Calculated properties

PBEsol gives Ta5Mo [P-1] a mean density of states in a window of roughly ±0.4 eV centred on EF of 1.104 states/eV per atom.